With r2SCAN+U, we obtain for triclinic PbV₂P₄O₁₄ (space group P-1) an elastic constant C11 of 151 GPa, an elastic constant C12 of 54.7 GPa, an elastic constant C13 of 50.5 GPa, an elastic constant C22 of 188 GPa, an elastic constant C23 of 57.6 GPa and an elastic constant C33 of 121 GPa. Calculations on monoclinic Pb3(PO4)2 (space group C2/c) with r2SCAN+rVV10 yield a formation enthalpy of -2.11 eV per atom. In the lab, Pb3(PO4)2 (C2/c) shows a formation enthalpy of -620.3 kcal/mol (single crystal, 298 K). Calculations on rhombohedral HgEuBr₂ (space group R-3m) with r2SCAN+rVV10 yield an effective DOS Nv (T = 300 K) of 1.6e+21 per cm³, a valence-band separation Ev1 − Ev2 within the VBM spin channel of 0.00 eV and an energy distance to the opposite-spin VBM of 2.14 eV. With DFT (r2SCAN), we obtain for rhombohedral Ga₈Ag₆Mg (space group R-3) a perceptual lightness L* of 90, a CIELAB red-green coordinate a* of -1, a CIELAB b* of -1 and a C*ab of 1.